Calculated properties

Compound & Space group & Case & Method & Remark & Result & experiment \\
\hline
Li2(BF4)F & I41/amd & - & r²SCAN & - & mean atomic volume 9.9 Å³/atom & - \\
Gd$_6$FeBi$_2$ & P$\bar{6}$2m, #189 & - & r2SCAN+rVV10 & - & maximum on-site magnetic moment 7.52 μ_B; net magnetization 2.09 T; Fermi-level spin polarization magnitude 40 % & - \\
SrICl & P$\bar{6}$2m, #189 & - & HSE06 & - & computed smallest valence-to-conduction band separation at the same k-point 4.82 eV & - \\
Rb$_4$SrAs$_2$ & Pnma, #62 & - & r2SCAN+rVV10 & - & density 3.40 g/cm³; signed distance to the hull of all other phases (positive above) 35 meV/atom; E$_{coh}$ 2.26 eV per atom & - \\
Bi2CdMnO6 & R3 & - & r2SCAN+rVV10 & - & magnetization M 0.00 Bohr magnetons per atom & - \\
NiBe$_2$B & Pnma, #62 & - & PBE & - & formation energy per atom -0.24 eV per atom & - \\
YPdAs & P6$_3$mc, #186 & - & r²SCAN & - & formation energy per atom -1.29 eV per atom & - \\
K$_3$Au$_3$Bi$_2$ & P$\bar{3}$m1, #164 & - & r2SCAN+rVV10 & - & bulk modulus 15 GPa & - \\
Na$_6$O(SeO$_4$)$_2$ & Fm$\bar{3}$m, #225 & - & r²SCAN & - & density 3.02 g/cm³; signed distance to the hull of all other phases (positive above) 14 meV/atom; E$_{coh}$ 3.65 eV per atom & - \\
Cs$_2$Tl$_4$SbF$_9$ & P1, #1 & gap: HSE06 & the Bethe-Salpeter equation (on r2SCAN's bands, from HSE06's gap) & - & energy of the lowest optically active exciton (with E$_g$ from HSE06) 3.33 eV & - \\
Hg$_3$TeI & C2/m, #12 & - & vdW-DF-cx & - & mean atomic volume 32.7 Å³/atom & - \\
G-phase Sc$_6$Ni$_{16}$Si$_7$ & - & - & r²SCAN & - & mean atomic volume 12.6 Å³/atom & - \\
LiCuS & C2/c, #15 & - & HSE06 & - & computed smallest valence-to-conduction band separation at the same k-point 2.64 eV; density 3.62 g/cm³; signed distance to the hull of all other phases (positive above) 7 meV/atom & - \\
CoRuF6 & R-3 & - & r2SCAN+U & - & mean atomic volume 12.5 Å³/atom & - \\
SrB$_2$O$_4$ & Aea2, #41 & - & r2SCAN+rVV10 & - & shear modulus 40 GPa; tensile modulus 102 GPa & - \\
NaAu$_3$Se$_2$ & P$\bar{3}$m1, #164 & - & r²SCAN & - & formation energy per atom -0.33 eV per atom & - \\
Ni9Sn & Cmmm & - & r²SCAN & the magnetic order is undecided & maximum on-site magnetic moment 0.86 μ_B; net magnetization 0.48 T; Fermi-level spin polarization magnitude 65 %; lowest energy among non-FM spin configurations, referenced to FM 0.0 meV per magnetic atom & - \\
GeTa$_2$O$_6$ & Pmn2$_1$, #31 & - & r²SCAN & - & magnetization M 0.00 Bohr magnetons per atom & - \\
Li$_4$Pd$_5$O$_{12}$ & C2/c, #15 & - & PBE0 & - & computed electronic band gap 3.35 eV & - \\
BaHgSn & P6$_3$/mmc, #194 & - & r2SCAN+rVV10 & - & magnetization M 0.00 Bohr magnetons per atom & - \\
K$_2$Au$_3$Tl & P6$_3$/mmc, #194 & - & r²SCAN & - & mean atomic volume 25.4 Å³/atom & - \\
Co2Sb3As3 & R-3 & - & PBE & - & formation energy per atom -0.21 eV per atom & - \\
MgMn$_6$Sn$_4$As$_2$ & P6/mmm, #191 & - & r²SCAN & - & density 6.56 g/cm³; E$_{coh}$ 3.20 eV per atom; density of states at the Fermi level 0.451 per eV per atom & - \\
Ba$_2$FeRuO$_6$ & Fm$\bar{3}$m, #225 & double counting: following, kelvin: 600 & PBEsol+DMFT at 600 K & - & magnetic-ion share of the DOS at whichever edge of that gap has the smaller share 33 % & - \\
tetragonal BeSO$_4$ & - & - & HSE06 & - & magnetization M 0.00 Bohr magnetons per atom & - \\
SrMgPd & Pnma, #62 & - & PBE & - & bulk modulus 42 GPa & - \\
Cs$_2$ReCl$_4$F$_2$ & C2/m, #12 & - & r2SCAN+rVV10 & - & density 4.49 g/cm³; signed distance to the hull of all other phases (positive above) 42 meV/atom; E$_{coh}$ 3.89 eV per atom & - \\
MgTiSeCl$_3$ & P$\bar{3}$m1, #164 & - & r2SCAN+U+rVV10 & the magnetic order is undecided & maximum on-site magnetic moment 1.51 μ_B; net magnetization 0.00 T & - \\
Cs$_2$Nb$_3$Tc$_3$S$_6$ & P$\bar{6}$, #174 & - & r2SCAN+rVV10 & - & bulk modulus 38 GPa & - \\
Na$_2$BiO$_3$ & C2, #5 & - & r²SCAN & - & density 6.09 g/cm³; signed distance to the hull of all other phases (positive above) 11 meV/atom; E$_{coh}$ 3.66 eV per atom & - \\
NaMgF3 & Pnma & - & PBE & - & density 2.94 g/cm³; signed distance to the hull of all other phases (positive above) -27 meV/atom; E$_{coh}$ 4.44 eV per atom & density 3.058 g/cm³ (neighborite, perovskite type, Pcmn, X-ray density) \\
jadeite (NaAlSi2O6) & C2/c & - & DD-r2SCANH & - & computed electronic band gap 9.77 eV & - \\